When one impact of a neutral 50 eV Ar atom on α-Al₂O₃(0001), hydroxylated (bridging OH: 15.3 per nm²) (incident along the normal, on a line that passes 1.44 Å from H 0.8 Å above the top and 0.95 Å from O at the top, slab at 0 K) is calculated with r2SCAN molecular dynamics (remark: not checked against measurements; the total energy wasn't well conserved; one trajectory, not a mean), the reflected Ar kinetic energy is 3.03 eV and the E_f/E_i of the scattered Ar is 6.1 %. When adsorbed CoH(PF₃)₄ splitting into adsorbed CoH(PF₃)₃ and adsorbed PF₃ on the Si-terminated (111) facet of CoSi₂, precovered with 4.0 CH₃ nm⁻² (1.49 nm² cell) is calculated with r2SCAN+rVV10//rev-vdW-DF2 (remark: the same calculation in rev-vdW-DF2 missed its lab check on clean surfaces' barriers; the barrier may be too high, as the path starts above the reactants' lowest state; the layer rearranges into a higher form than its reference, and a lower one may exist), the reaction barrier measured from the adsorbed reactant is 2.19 eV, the E_a,app (from the gas-phase reactant) is 1.75 eV and the coverage-induced shift of the transition-state energy from its clean-surface value, both relative to the gas phase is 0.46 eV. We ran transition-state theory on r2SCAN+rVV10 on the etch step (*O)Si(CH3)3 + HF(g) + H2O(g) → (*O)SiF(CH3)2 + CH4(g) + H2O(g) (HF replacing CH3, with H2O as the proton's relay) on α-cristobalite SiO₂(101) with surface densities of 2.4 × 10^14 cm⁻² OSiMe3 and 2.4 × 10^14 cm⁻² OH (1.63 nm² cell) (remark: this method missed its lab check on barriers; a higher saddle may lie on the way) and found that its log10 k (k in s⁻¹) at 25 °C, starting from the adsorbed state is -27.7, its log10 k (k in s⁻¹) at 250 °C, starting from the adsorbed state is -10.6 and its log10 k (k in s⁻¹) at 600 °C, starting from the adsorbed state is -1.5. When the dissociation of adsorbed CF₃C(O)O into adsorbed CF₂C(O)O and F on F-precovered Ir(111) (7.8 F atoms per nm²) (1.03 nm² cell) is calculated with harmonic transition-state theory on RPBE//rev-vdW-DF2, the log10 of the forward rate constant in s⁻¹ at 200 °C is -4.8, the log10 of the forward rate constant in s⁻¹ at 300 °C is -1.7, the log10 of the forward rate constant in s⁻¹ at 400 °C is 0.4 and the log10 of the backward rate constant in site⁻¹ s⁻¹ at 300 °C and unit coverages is 10.3. We ran r²SCAN on an O atom (bonded to 3 In and 1 Ga; 3.02 Å from the defect) at an O vacancy (charge +2; the missing O was bonded to 2 In and 1 Ga; nearest metals In at 1.9 Å, In at 2.3 Å, Ga at 2.6 Å, Ga at 3.1 Å and In at 3.2 Å) in amorphous In-Ga-O with In:Ga = 1:1 (remark: such values missed their lab check; a learned potential made the glass) and found that its ¹⁷O quadrupole coupling C_Q (eQV_zz/h) is 2.94 MHz and its electric field gradient asymmetry parameter is 0.48. When N on O's site in amorphous Ga-Zn oxide (Ga:Zn = 1:2) (at an O site originally bonded to Ga at 1.77 Å, Zn at 1.90 Å, Zn at 1.96 Å, Fermi level at the conduction band minimum, against ½N2 and ½O2) is calculated with r²SCAN (remark: a learned potential made the glass; not checked against measurements, and a related check on crystals missed; one site in one model), the defect formation energy, q = +1 is 5.27 eV and the defect formation energy, q = -1 is 4.01 eV. We ran HSE06 on r2SCAN geometries on a Ga atom (neighbours O at 1.91, 1.94, 2.01 and 2.08 Å; H at 1.55 Å; nearest metal In at 3.04 Å; 1.55 Å from the defect) at interstitial H (charge -1; as H on metal; nearest metals Ga at 1.6 Å, In at 2.8 Å, In at 3.1 Å, In at 3.3 Å and Ga at 3.3 Å) in amorphous indium gallium zinc oxide with an atomic ratio of In:Ga:Zn = 4:1:1 (remark: such values missed their lab check; a learned potential made the glass; usually not the lowest form at this charge) and found that its gallium-71 quadrupolar coupling C_Q is -38.1 MHz and its electric field gradient asymmetry parameter is 0.40. We ran HSE06 ΔSCF on a C atom (bonded to 1 H at 1.09 Å and 3 Si at 1.85 to 1.88 Å; bonded to the added H; 2.2 Å into the 4H-SiC from the interface) at a Si vacancy with added 2 H (charge -1; spin moment 1 μB; 2.1 Å into the 4H-SiC from the interface) in a stack of 4H-SiC(11-20)/SiO₂ interface structure (remark: atoms' shifts narrowly missed their lab check; one small model of the interface; the mean of any spin-split line) and found that its defect-induced shift in the C 1s binding energy of the same atom is -0.63 eV. We ran r²SCAN on an O atom (neighbours Ga at 1.83 Å (which has 4 O), Zn at 1.96 Å (3 O), In at 2.09 Å (5 O); 2.73 Å from the defect) at interstitial H (charge -1; as H on metal; nearest metals Zn at 1.6 Å, In at 1.9 Å, In at 3.0 Å, In at 3.4 Å and In at 3.5 Å) in amorphous indium gallium zinc oxide with an atomic ratio of In:Ga:Zn = 3:1:1 (remark: not checked against measurements; a learned potential made the glass; usually not the lowest form at this charge; without the cell's charged background, about 0.2 eV higher per unit of positive charge; with the core hole its sign may differ) and found that its initial-state O 1s core-level shift (CLS) from the mean O binding energy in the defect-free film is -0.44 eV and its O 1s BE shift (initial state only, same atom, defective minus pristine) is -0.64 eV. When wurtzite GaN alloyed with Mg and Ti at 16.7% and 16.7% of the cation sites, respectively ((0001) film at +2% biaxial strain, one quasi-random Ga32Mg8Ti8N48 cell) is calculated with LDA (remark: not checked against measurements), the electromechanical coupling factor kt² is 9.2 %. When a single layer of SnS-type SnSiSeTe with Si and Se in the upper sublayer and Sn and Te in the lower sublayer (relaxed from a polar start) is calculated with r2SCAN+rVV10 (remark: not checked against measurements; another form is lower than the polar one), the E_V − E_vac(top) at 0.80 along Γ→X is -5.370 eV and the CBM at Y vs. vacuum (top surface) is -4.344 eV. When the In_Ru defect in RuAl (ruthenium aluminide) (Pm-3m, #221) (rich limits set by the pure elements or spontaneous vacancies, ignoring other compounds) is calculated with RPBE on r2SCAN geometries (remark: not checked against measurements), the solution energy of In under Ru-rich conditions, relative to bulk In is 1.24 eV and the solution energy of In under Al-rich conditions, relative to bulk In is -0.02 eV. We ran DD-PBE0 on HSE06 geometries on Hf on Al's site next to Zn on Al's site in wurtzite AlN (P63mc) (charge -1, spin 1/2, about Cs symmetry, nucleus: N with 4 Al at 1.87 to 1.90 Å, 3.55 Å from the atom with the most spin) and found that its a_iso(¹⁴N) is 24.6 MHz, its nitrogen-14 anisotropic hyperfine parameter (A∥ − a)/2 is 1.52 MHz, its ¹⁴N nuclear quadrupole coupling constant is 0.11 MHz and its atomic spin population (Voronoi partitioning) is 0.045 electrons. We ran DD-PBE0 on H_i defect in amorphous In-Y oxide, cation ratio In:Y = 5:1 (mean over sites) (remark: a learned potential made the glass; leaves out levels buried in the valence band, so may be too shallow) and found that its occupied KS level of H measured from the conduction-band minimum, q = -1 is -2.59 eV. We ran DD-RSH-CAM on the Feᵢ defect in wurtzite beryllium oxide (remark: the guest may have taken a host atom's site) and found that its distance between Fe and its nearest neighbor O in the +3 charge state is 1.79 Å, its distance between Fe and its nearest neighbor O in the +2 charge state is 1.87 Å, its distance between Fe and its nearest neighbor O in the +1 charge state is 1.91 Å and its distance between Fe and its nearest neighbor O in the 0 charge state is 1.94 Å. When Zn₂SnO₄ (P₄₁₂₂) with Si at 3.1×10²¹ cm⁻³ on 12.5% of Zn sites (periodic array of neutral dopants, site beside 4 O, at the undoped r2SCAN lattice, site symmetry 1, no spin-orbit coupling) is calculated with LAK on r2SCAN geometries (remark: not checked against measurements; the host is distorted throughout the cell; one dopant per cell can't show mixed charge states), the number of free carriers per dopant atom in the host bands is 0.00. When an extra Mo atom in amorphous ZrSiO4 (charge +2, Fermi level at mid-gap, mean over cells' lowest sites) is calculated with DD-PBE0 on r2SCAN geometries (remark: not checked against measurements; a learned potential made the glass), the incorporation energy relative to an isolated Mo atom is -4.56 eV. When the reaction N-H* + N-B(NH2)2* → (N)2B(NH2)* + NH3 (condensation; following N-H* + BCl3 → N-BCl2* + HCl and then N-BCl2* + NH3 → N-BCl(NH2)* + HCl and then N-BCl(NH2)* + NH3 → N-B(NH2)2* + HCl; the grafted B is bonded to one NH of the surface) on β-Si₃N₄(0001) surface with 6.0 NH₂/nm² and 6.0 NH/nm² (1.50 nm² cell) is calculated with RPBE//r2SCAN+rVV10 (remark: not checked against measurements; includes a rearrangement after desorption), the desorption energy E_des of the gaseous product is -0.78 eV. We ran HISS on an N dangling bond (backed by two Ga and one Al) near the interface of Si3N4 on the polar faces of Al0.25Ga0.75N (0.9 Å into the Al0.25Ga0.75N from interface 2, the N face, (000-1), of Al0.25Ga0.75N against Si3N4, total charge 0, reaction: N-H + H′2 → N-H′ + HH′) (remark: one path at one site in one model; not checked against measurements) and found that its energy of the initial state with respect to a lone neutral passivated site and a free H₂ molecule is 0.15 eV, its transition-state energy E_TS referenced to the isolated neutral passivated dangling bond and H₂(g) is 2.40 eV and its E_final − [E(isolated neutral passivated site) + E(H₂, gas)] is 0.15 eV. When C on Al's site in InAl3As4 (P-43m) (an ordered alloy) is calculated with r2SCAN with HSE06 band edges (remark: such peaks were too low in GaN; this method missed its lab check on levels), the PL band maximum ħω_max for radiative capture of a VBM hole in charge state 0 is 1.09 eV. We ran r2SCAN on HSE06 geometries on the Coᵢ defect in Ge (germanium) (at the measured lattice, charge +1, spin 1, about Td symmetry, nucleus: Ge with 4 Ge at 2.45 to 2.49 Å and 1 Co at 2.85 Å, 2.85 Å from the atom with the most spin, mean of 6 alike) (remark: the isotropic part lacks core polarization) and found that its isotropic component of the germanium-73 hyperfine tensor is -5.07 MHz and its uniaxial part (A∥ − A_iso)/2 of the Ge-73 hyperfine tensor is 0.17 MHz. We ran PBE0-D3(BJ)//ωB97X-D3(BJ) on the gas-phase dissociative electron attachment e⁻ + Y(NH2)(NMe2)2 → Y(NH2)(NMe2) + NMe2⁻ (remark: not checked against measurements) and found that its thermodynamic threshold (T = 0 K) is 3.02 eV. We ran HSE06 on r2SCAN geometries on an O atom (bonded to 3 Ga; 3.72 Å from the defect) at interstitial H (charge -1; as H on metal; nearest metals Ga at 1.6 Å, Ga at 1.9 Å, Ga at 2.6 Å, Ga at 2.9 Å and Ga at 3.0 Å) in amorphous In-Ga-O with In:Ga = 1:5 (remark: such values missed their lab check; a learned potential made the glass; usually not the lowest form at this charge) and found that its ¹⁷O quadrupole coupling C_Q (eQV_zz/h) is 5.10 MHz. We ran r2SCAN molecular dynamics on the recoil ejection of CuI from the surface of I/Cu(111) at a coverage of 4.6 atoms/nm² (kick along the outward normal to the group CuI as a whole with ligands that it shared with its neighbours, which has 9 Cu-Cu and 2 I-Cu bonds to the surface and whose Cu lies 2.22 Å below the highest atom, 0.66 nm² cell at 0 K, one trajectory after a recoil of 6.109 eV) and found that its force on the CuI group directed back towards the surface at 190.18 fs is 0.57 eV/Å, its force on the CuI group directed back towards the surface at 226.05 fs is 0.58 eV/Å, its force on the CuI group directed back towards the surface at 261.74 fs is 0.56 eV/Å, its force on the CuI group directed back towards the surface at 309.57 fs is 0.74 eV/Å, its force on the CuI group directed back towards the surface at 363.38 fs is 0.84 eV/Å and its force on the CuI group directed back towards the surface at 429.15 fs is 0.55 eV/Å. We ran r²SCAN on the V_Hf defect in ordered Hf₀.₅Zr₀.₅O₂ (Pc, #7) (net spin 1 μB at charge -1 and 0 μB at charge -2) (remark: such values missed their lab check) and found that its ΔE_rel at q = -1, initial geometry q = -2 is 1.00 eV, its Huang–Rhys factor in charge state -1, starting from the geometry of charge state -2 is 24, its effective vibrational energy ħΩ of the charge -1 state along the -1/-2 configuration coordinate is 35 meV, its ΔE_rel at q = -2, initial geometry q = -1 is 1.44 eV, its Huang–Rhys factor in charge state -2, starting from the geometry of charge state -1 is 33 and its effective vibrational energy ħΩ of the charge -2 state along the -1/-2 configuration coordinate is 38 meV. When As on O's site in bixbyite In2O3 (Ia-3) (charge +2, spin 1/2, about C1 symmetry, nucleus: In with 5 O at 2.09 to 2.24 Å and 1 As at 2.76 Å, 2.76 Å from the atom with the most spin) is calculated with DD-PBE0 on HSE06 geometries (remark: this charge is never the stable one; the isotropic part lacks core polarization), the Fermi contact hyperfine parameter a of ¹¹⁵In is -9.26 MHz and the axial hyperfine parameter b for indium-115 (with A∥ = a + 2b) is 19.4 MHz. When Cl substituting for O in a stack of a-HfO₂ and a-SiO₂ between TiN(001) electrodes, with 1.7 extra O per nm² (11.3 Å from the electrode's outer plane at interface 1 (with the amorphous HfO2) and 0.9 Å from the boundary between the oxides, in the amorphous HfO2, at a site bonded to 3 Hf, 8.6×10¹³ per cm²) is calculated with r²SCAN (remark: one site in one model; includes a wider rearrangement of the stack; a lone defect's would differ; not checked against measurements), the defect formation energy, E_F set by the metal electrode, μ from the total energies of the Cl₂ and O₂ molecules is 2.80 eV. We ran binary-encounter-Bethe (BEB) theory on G0W0 levels//ωB97X-D3(BJ) on gaseous BCl2(SMe) (name: dichloro(methanethiolato)borane) (remark: not checked against measurements) and found that its total electron-impact ionization cross section at 12 eV is 0.392 Å², its total electron-impact ionization cross section at 15 eV is 2.16 Å², its total electron-impact ionization cross section at 20 eV is 5.85 Å², its total electron-impact ionization cross section at 30 eV is 10.9 Å², its total electron-impact ionization cross section at 50 eV is 14.7 Å² and its total electron-impact ionization cross section at 70 eV is 15.3 Å². When an ordered monolayer of the phosphonic acid C11H26NO3P (R-PO(OH)2 → RPO3H* + ½ H2, R = 11-aminoundecyl) on bare (111)-oriented silver surface (4.63 molecules per nm², 1 per cell) is calculated with r2SCAN+rVV10 on rev-vdW-DF2 geometries (remark: not checked against measurements), the grafting energy per molecule from the vapour onto the ungrafted surface (favourable when negative) is -2.33 eV and the substrate workfunction (WF) before SAM deposition is 4.53 eV. We ran G0W0 from r2SCAN + r2SCAN+rVV10 relaxation energies on the Pb_Zn defect in ZnTe (zinc telluride) (remark: spin-orbit coupling matters here, and is left out; a charge may not be stable; not converged with the cell's size; not checked against measurements) and found that its ε(2+/1+) − E_v is 0.21 eV. We ran r²SCAN on P trapped at a vacancy of Ti in Ti2N (P42/mnm) (P next to 5 Ti and 1 N, host N displaced off the lattice sites, including the vacancy's formation, P taken from P2 gas, removed Ti referred to the pure element) (remark: not checked against measurements) and found that its dissolution energy neglecting zero-point vibrations is 2.11 eV and its solution energy E_sol including zero-point energy is 2.14 eV. We ran r2SCAN ΔSCF on r2SCAN+rVV10 geometries on a surface Ta atom (bonded to 10 Ta, and to 3 O of the adsorbate; 0.3 Å above the adsorbate-free surface's top heavy atom) beside reacted RuO4 (split into ORu (on Ta) and 3 × O (on Ta)) on bare (110)-oriented tantalum surface (coverage 0.81 per nm²) (remark: its lab check passed, but had no case like this; other products may be lower) and found that its E_B(Ta 4f7/2) (E_F = 0, calibrated to one experimental line) is 23.40 eV, its XPS chemical shift of Ta 4f7/2 from the substrate component is 1.83 eV, its initial-state component of the Ta 4f7/2 binding energy shift with respect to the substrate line is 1.88 eV and its Ta 4f7/2 final-state shift vs. the substrate line is -0.05 eV.